DFT results

Within HSE06 hybrid DFT, barium metaniobate in Pbcn, orthorhombic (temperature: 300) is found to have a maximum directional lattice thermal conductivity κ_lat at T = 300 K with the HSE06 hybrid functional of 2.93 W m-1 K-1, a directionally averaged lattice thermal conductivity κL of the isotopically pure crystal at 300 K from the HSE06 phonon BTE of 1.94 W m-1 K-1, a four-phonon scattering fraction for heat-carrying phonons at 300 K (BTE, HSE06) of 12.6 %, a HSE06 BTE mean free path Λ50 at 50% thermal conductivity accumulation at 300 K of 8.4 nm, a lattice thermal conductivity κa at 300 K (Boltzmann transport, HSE06 hybrid functional) of 1.51 W m-1 K-1 and a HSE06 phonon thermal conductivity in the b direction at 300 K from Boltzmann transport theory of 1.34 W m-1 K-1.
Within r2SCAN meta-GGA, Dy₆BiO₁₂ in R3̄, rhombohedral (remark: 4f moments left out) is found to have a highest magnetic moment on any atom of 0.40 μ_B.
Within r2SCAN+rVV10, Hf₂VB₆ in P6/mmm, hexagonal is found to have a formation energy from the elements of -1.0 eV/atom.
Within r2SCAN+rVV10, ZrTi₂O in Cmmm, orthorhombic is found to have a bulk modulus B of 155 GPa.
PtZn₄ in I4/m, tetragonal was studied in r2SCAN meta-GGA, where its volume equals 14 Å3/atom.
HfTa₂Nb₅ in P4/mmm, tetragonal was studied in isotropic Eliashberg theory in r2SCAN, where its superconducting transition temperature from isotropic Eliashberg theory equals 16.5 K.
Within r2SCAN+rVV10, HfZrSe₂ in P6̄m2, hexagonal is found to have a volume of 20 Å3/atom.
Within r2SCAN meta-GGA, YAc3Be4O10 in P1 is found to have a G-modulus of 77 GPa and a modulus of elasticity of 197 GPa.
Be₃Ge in P3̄, trigonal (spin polarization neglected) was studied in r2SCAN meta-GGA, where its crystallographic density Dx equals 3.57 g/cm3, its E_coh equals 3.68 eV/atom and its density of states at the Fermi energy equals 0.109 per eV per atom.
Within r2SCAN meta-GGA, LiCu₂PSe₄ in I4̄2m, tetragonal is found to have a formation energy from the elements of -0.4 eV/atom.
Within r2SCAN meta-GGA, the (123̄2) rubidium lead fluoride surface in R3c, rhombohedral (remark: perhaps lowered by a distortion) is found to have a surface energy of 0.2 J/m².
Within HSE06 hybrid DFT, BaIn₄Te₇ in P4/mbm, tetragonal is found to have a calculated Eg^dir of 0.66 eV and a calculated Eg (with SOC) of 0.48 eV.